DD-PBE0 run on Li3NbS3Se (R3m) finished: computed Eg (direct) = 5.143 eV
DFT (PBEsol) run on Sc2NiIn8 (P4/mmm) finished: DOS within ~0.4 eV of EF = 0.417 states/eV per atom, Hill-averaged shear modulus GH = 31.47 GPa, modulus of elasticity (Hill average) = 82.51 GPa, stiffness matrix element C11 = 124.0 GPa, stiffness matrix element C12 = 39.77 GPa, stiffness matrix element C13 = 51.36 GPa
hybrid DFT (HSE06) run on Fe3Cu5 (P2/m), at p = 4 GPa (remark: doubtful: the run may have ended in a false, metastable or unconverged electronic or spin state) finished: DOS within ~0.4 eV of EF = 0.316 states/eV per atom, maximum atom-resolved spin moment = 3.331 μB
DFT (PBEsol) run on Cu2Mo2O7 (P-1) finished: mean atomic volume = 12.1 A^3/atom
hybrid DFT (HSE06) run on Y2C (R-3m) finished: Debye temperature ΘD from the average sound velocity = 331.0 K
PBEsol+DMFT run on SrMnAs2 (I4/mmm), at p = 1.5 GPa finished: maximum long-time d-shell magnetic moment in the paramagnetic phase = 4.270 μB, largest instantaneous d-electron local moment = 4.357 μB
PET-OMat-S (machine-learned potential) run on Fe3CuSi4 (R3) finished: E_f = -0.38 eV per atom
PET-OMat-S (machine-learned potential) run on In2Ga3N5 (Cm) finished: lowest ω_opt(Γ) (< 0 if imaginary) = 97.14 cm-1